{"compound": "O6Pb2TiZr", "space_group": "Pmm2", "system": "+1.5% [100] uniaxial strain", "method": "PBEsol", "reciprocal of the direction-averaged inverse hole effective mass [m_0]": 0.517, "E_strain [meV per atom]": 1.465, "axial stress under uniaxial loading (tensile positive) [GPa]": 2.370}
{"compound": "GaInSSe", "space_group": "P-6m2", "method": "LDA", "reciprocal of the direction-averaged inverse hole effective mass [m_0]": 0.369}
{"compound": "LiAgF4", "space_group": "P21/c", "method": "r2SCAN+D3(BJ)", "remark": "doubtful", "reciprocal of the direction-averaged inverse hole effective mass [m_0]": 4.419}
{"compound": "O6Si2Ti", "space_group": "C2", "method": "GLLB-SC", "reciprocal of the direction-averaged inverse hole effective mass [m_0]": 3.367}
{"compound": "GeO6SiSn", "space_group": "P2", "method": "PBEsol", "remark": "doubtful", "reciprocal of the direction-averaged inverse hole effective mass [m_0]": 2.683}
{"compound": "ordered In0.5Ga0.5S", "space_group": "P-6m2", "method": "r2SCAN+D3(BJ)-ATM", "reciprocal of the direction-averaged inverse hole effective mass [m_0]": 0.523}
{"compound": "hexagonal diamond Si", "system": "+2.4% strain along [0001], no Poisson relaxation", "method": "rSCAN", "reciprocal of the direction-averaged inverse hole effective mass [m_0]": 0.258, "E_strain [meV per atom]": 7.852, "axial stress under uniaxial loading (tensile positive) [GPa]": 5.124, "experiment": "unstrained Si (phase not stated): hole mass 0.16 m_e (smallest effective mass)"}
{"compound": "ordered AlSe0.75S0.25", "space_group": "P3m1", "method": "PBE+D3(BJ)", "reciprocal of the direction-averaged inverse hole effective mass [m_0]": 0.466, "Voigt–Reuss–Hill shear modulus [GPa]": 18.70, "aggregate Young's modulus Y (VRH) [GPa]": 46.84, "elastic stiffness coefficient c11 [GPa]": 96.87, "elastic stiffness coefficient c12 [GPa]": 25.85}
{"compound": "AlInO3", "space_group": "R3", "method": "PBEsol", "reciprocal of the direction-averaged inverse hole effective mass [m_0]": 2.079}
{"compound": "SnSi9", "space_group": "I-4", "method": "r2SCAN", "reciprocal of the direction-averaged inverse hole effective mass [m_0]": 0.212}
{"compound": "ordered Ta1.5Nb0.5O5", "space_group": "Pmm2", "system": "+4.5% [001] uniaxial strain", "method": "SCAN", "reciprocal of the direction-averaged inverse hole effective mass [m_0]": 1.864}
{"compound": "PbSSeSn", "space_group": "Pm", "system": "-3% biaxial strain in (001), no Poisson relaxation", "method": "LDA", "remark": "doubtful: the gap is so narrow that the bands may be inverted", "reciprocal of the direction-averaged inverse hole effective mass [m_0]": 0.315}
{"compound": "Sn3N4", "space_group": "I-43d", "method": "PBEsol+D3", "reciprocal of the direction-averaged inverse hole effective mass [m_0]": 0.856, "Voigt–Reuss–Hill shear modulus [GPa]": 30.74, "aggregate Young's modulus Y (VRH) [GPa]": 81.49, "elastic stiffness coefficient c11 [GPa]": 93.18, "elastic stiffness coefficient c12 [GPa]": 70.21, "experiment": "Sn3N4 (γ, spinel, Fd-3m): shear modulus 64 GPa (nanoindentation)"}
{"compound": "Cd2Te3Zn", "space_group": "Cmc21", "system": "+2% biaxial strain in (010), no Poisson relaxation", "method": "PBE", "reciprocal of the direction-averaged inverse hole effective mass [m_0]": 0.160, "E_strain [meV per atom]": 7.539, "average in-plane stress (tensile positive) [GPa]": 1.628}
{"compound": "Au3Cu5O4", "space_group": "C2", "method": "PBEsol+U+D3(BJ)", "reciprocal of the direction-averaged inverse hole effective mass [m_0]": 0.418}
{"compound": "Cs4PdPt", "space_group": "R-3m", "method": "r2SCAN", "remark": "doubtful", "reciprocal of the direction-averaged inverse hole effective mass [m_0]": 3.162}
{"compound": "CdGeMgO6Si", "space_group": "R3", "system": "biaxially strained by +3% in the (0001) plane", "method": "r2SCAN", "reciprocal of the direction-averaged inverse hole effective mass [m_0]": 2.154, "E_strain [meV per atom]": 25.43, "average in-plane stress (tensile positive) [GPa]": 13.35}
{"compound": "Cu2GaAlSe4", "space_group": "I-4", "method": "GLLB-SC", "reciprocal of the direction-averaged inverse hole effective mass [m_0]": 0.307}
{"compound": "HfMgO6PbTi", "space_group": "Amm2", "system": "at 6 gigapascals", "method": "PBEsol", "reciprocal of the direction-averaged inverse hole effective mass [m_0]": 0.644}
{"compound": "Ga3O6Sc", "space_group": "R3", "method": "PBEsol", "reciprocal of the direction-averaged inverse hole effective mass [m_0]": 1.880}
{"compound": "O4SiTi", "space_group": "P63mc", "method": "r2SCAN+rVV10", "remark": "doubtful", "reciprocal of the direction-averaged inverse hole effective mass [m_0]": 1.878}
{"compound": "GeO8Si2Sn", "space_group": "C2", "system": "-1.6% [100] uniaxial strain", "method": "r2SCAN+rVV10", "reciprocal of the direction-averaged inverse hole effective mass [m_0]": 2.977, "E_strain [meV per atom]": 0.491, "axial stress under uniaxial loading (tensile positive) [GPa]": -0.443}
{"compound": "NbO5Ta", "space_group": "Pmc21", "system": "biaxially strained by +3% in the (010) plane", "method": "RPBE", "remark": "doubtful", "reciprocal of the direction-averaged inverse hole effective mass [m_0]": 4.707}
{"compound": "cubic OSZr", "method": "PBE", "reciprocal of the direction-averaged inverse hole effective mass [m_0]": 0.642, "Voigt–Reuss–Hill shear modulus [GPa]": 51.63, "aggregate Young's modulus Y (VRH) [GPa]": 137.0, "elastic stiffness coefficient c11 [GPa]": 198.0, "elastic stiffness coefficient c12 [GPa]": 99.30}
{"compound": "ordered MoS0.5Se1.5", "system": "atomically thin sheet, in-plane εxx = εyy = +1.5%", "method": "rSCAN", "reciprocal of the direction-averaged inverse hole effective mass [m_0]": 2.722, "E_strain [meV per atom]": 5.943, "mean in-plane 2D stress (positive = tensile) [N/m]": 2.150}
{"compound": "HfO6Pb2Zr", "space_group": "P4/mmm", "system": "at the lattice parameters of Pb2HfTiO6", "method": "PBE", "reciprocal of the direction-averaged inverse hole effective mass [m_0]": 0.414}
{"compound": "ordered Hf0.75Ti0.25O2", "space_group": "P4/mmm", "system": "at the lattice parameters of Hf3ZrO8", "method": "PBE", "remark": "doubtful", "reciprocal of the direction-averaged inverse hole effective mass [m_0]": 0.661}
{"compound": "BaO2", "space_group": "Pnma", "system": "at 4.5 gigapascals", "method": "PBE", "remark": "doubtful", "reciprocal of the direction-averaged inverse hole effective mass [m_0]": 2.410}
{"compound": "ordered W0.5Mo0.5S2", "system": "atomically thin sheet, in-plane εxx = εyy = -0.5%", "method": "GFN1-xTB (tight binding)", "remark": "doubtful", "reciprocal of the direction-averaged inverse hole effective mass [m_0]": 1.261}
{"compound": "Al4As6Ga3N", "space_group": "R3m", "method": "r2SCAN", "remark": "doubtful: the gap is so narrow that the bands may be inverted", "reciprocal of the direction-averaged inverse hole effective mass [m_0]": 0.184}
{"compound": "half-Heusler NiSbSc", "space_group": "F-43m", "method": "PBE", "remark": "doubtful: the gap is so narrow that the bands may be inverted", "reciprocal of the direction-averaged inverse hole effective mass [m_0]": 0.340}
{"compound": "Al2InN3", "space_group": "Cmc21", "system": "-0.75% [001] uniaxial strain", "method": "r2SCAN", "remark": "doubtful", "reciprocal of the direction-averaged inverse hole effective mass [m_0]": 0.778}